Calculated properties

When an O atom (bonded to 2 Ga and 1 Zn; 2.58 Å from the defect) at an O vacancy holding two H (charge 0; as two H on metals; the missing O was bonded to 3 Ga; nearest metals Ga at 1.7 Å, Ga at 1.9 Å, Ga at 2.1 Å, Zn at 2.9 Å and Ga at 3.0 Å) in amorphous Ga-Zn oxide (Ga:Zn = 5:1) is calculated with r2SCAN (remark: not checked against measurements; a learned potential made the glass; with the core hole its sign may differ), the initial-state O 1s core-level binding energy shift relative to the O average in the defect-free film is -0.19 eV and the initial-state contribution to the O 1s binding energy shift, referenced to the same atom with no defect present is -0.23 eV.
We ran ωB97X-D3(BJ) on the gas-phase complex formed between YCl₃ and CH₃CH(CH₃)OH before protolysis releases HCl and leaves Y(CH₃CH(CH₃)O)Cl₂ (spin singlet) and found that its entropy difference ΔS vs. free reactants (298 K, 1 bar) is -160.8 J/(mol K) and its Hirshfeld charge of the first reactant fragment is -0.33 e.
When an O atom (bonded to 4 Zn; 1.67 Å from the defect) at interstitial H (charge +1; as a hydroxyl; nearest metals Zn at 2.3 Å, Zn at 2.4 Å, Zn at 2.5 Å, Zn at 2.5 Å and Zn at 2.8 Å) in amorphous In-Zn-O with In:Zn = 1:5 is calculated with r2SCAN (remark: not checked against measurements; a learned potential made the glass; without the cell's charged background, about 0.2 eV higher per unit of positive charge; with the core hole its sign may differ), the initial-state O 1s core-level binding energy shift relative to the O average in the defect-free film is 0.25 eV and the initial-state contribution to the O 1s binding energy shift, referenced to the same atom with no defect present is 0.27 eV.
When the gas-phase reaction Ru(C2H5)Cp(CO)2 + SiCl(OSiH3)3 → RuCpCl(CO)2 + Si(OSiH3)3(CH2CH3) (second reactant: a molecular model of a chloride; surface modeled: silica) is calculated with transition-state theory with Eckart tunneling on r2SCAN-D4//ωB97X-D3(BJ) (remark: not checked against measurements), the log10 k_HPL at 100 °C (k in cm³/molecule/s) is -41.7, the log10 k_HPL at 200 °C (k in cm³/molecule/s) is -36.6, the log10 k_HPL at 300 °C (k in cm³/molecule/s) is -33.2 and the log10 k_HPL at 400 °C (k in cm³/molecule/s) is -30.8.
When the recoil ejection of F from the surface of a-Al₂O₃ with OH (reconstructed) + 0.9 HF nm⁻² (single trajectory, F bonded to 1 surface Al atom and 0.72 Å lower than the highest atom, given 8.697 eV of kinetic energy along the outward normal, 1.11 nm² supercell, T = 0 K) is calculated with r2SCAN molecular dynamics (remark: a learned potential made the glass), the upward displacement of the F atom at 5.89 fs is 0.54 Å, the upward displacement of the F atom at 12.51 fs is 1.07 Å, the upward displacement of the F atom at 18.81 fs is 1.51 Å, the upward displacement of the F atom at 27.42 fs is 2.03 Å, the upward displacement of the F atom at 37.92 fs is 2.57 Å and the upward displacement of the F atom at 48.42 fs is 3.04 Å.
We ran ωB97X-D3(BJ) on the gas-phase abstraction Ti(N(CH3)2)2Cl2 + NH2 → Ti(CH3NCH2)(N(CH3)2)Cl2 + NH3 and found that its ΔS_rxn at 298 K and 1 bar is 6.6 J/(mol K) and its zero-point energy correction to the reaction enthalpy is 8.8 kJ mol⁻¹.
We ran optB88-vdW//rev-vdW-DF2 on MoOCl₄(a) → MoOCl₃(a) + Cl(a) on Si-terminated t-MoSi₂(112) predosed to a coverage of 5.6 I atoms/nm² (in-plane cell area 1.24 nm²) (remark: the same calculation in rev-vdW-DF2 missed its lab check on clean surfaces' barriers; the surface itself rearranges; the layer rearranges into a higher form than its reference, and a lower one may exist; the search may have missed a lower arrangement of the layer; any barrier to entering the layer is left out) and found that its apparent activation energy relative to the gas-phase reactant is -1.26 eV.
We ran rev-vdW-DF2 on N incorporated interstitially just under the mixed Si–Ti termination of TiSi(210) (axes b < c < a, 1.0 N atoms/nm², most stable site 2.15 to 4.3 Å deep) and found that its largest shift in a host atom's position is 0.23 Å and its host strain energy E_strain is 0.61 eV.
We ran HSE06 on the Mg_Si–C_Si pair in 4H-SiC in No. 186 (Si h site and Si k site, spin polarization 2 μB at q=0, 1 μB at q=-1, metastable atomic arrangement at q=-1) (remark: the spin is unsure) and found that its offset ΔQ of the potential energy curve minima for charge states 0 and -1 is 0.77 amu^½ Å and its largest atom displacement on changing charge state, 0/-1 is 0.07 Å.
We ran r2SCAN on interstitial Ar in TiAl in P4/mmm (most stable site, Ar next to 1 Al and 4 Ti, host Al displaced off the lattice sites) (remark: run without spin, though r2SCAN would give the crystal moments) and found that its shortest Ar-Al interatomic distance is 2.25 Å, its shortest Ar-Ti interatomic distance is 2.36 Å and its Ar–vacancy distance (vacancy on the nearest ideal Al site) is 1.20 Å.
We ran harmonic transition-state theory on r2SCAN+rVV10//rev-vdW-DF2 on CH₃CH(CH₃)NCHCHNC(CH₂)CH₃* → CH₃C(CH₂)NCHCHNC(CH₃)CH₃* + H* on the Al-terminated NiAl(100) surface (remark: the same calculation in rev-vdW-DF2 missed its lab check on barriers) and found that its log10(k_f/s⁻¹) at 200 °C is 8.7, its log10(k_f/s⁻¹) at 300 °C is 9.5, its log10(k_f/s⁻¹) at 400 °C is 10.0, its 300 °C reverse rate constant per site at unit coverages, log10(k/s⁻¹) is 6.2 and its log10 of the fraction of gas-phase collisions with the surface that lead to reaction at 300 °C is 0.0.
When a Mo atom (bonded to 1 H at 1.85 Å and 10 Mo at 2.60 to 3.18 Å; bonded to the added H; in the electrode's outer plane) at H on O's site (1.8 Å into the monoclinic HfO2(010) from the electrode's outer plane) in a stack of (010)-oriented monoclinic HfO₂ between (110)-oriented molybdenum electrodes with an additional 5.6 oxygen atoms per square nanometre is calculated with r2SCAN ΔSCF (remark: atoms' shifts narrowly missed their lab check; one small model of the interface), the change in the same atom's Mo 3d binding energy on introducing the defect is -0.24 eV.